Computed values

V_O–Cl complex near the a-Al2O3/1L-MoS2 interface, 1.5 Å into the a-Al2O3 from interface 1 by r2SCAN+rVV10 (remark: one site in one model; shallow levels aren't counted) => charge state stable throughout the bandgap of single-layer MoS2 1 e
O dangling bond (backed by one Si) with added H near the interface of amorphous SiO2 on monolayer MoS2, 1.1 Å into the a-SiO2 from interface 1 by HSE06+D3(BJ) (remark: one site in one model; shallow levels aren't counted; a lower structure may be missing) => charge state stable throughout the bandgap of single-layer MoS2 0.00 e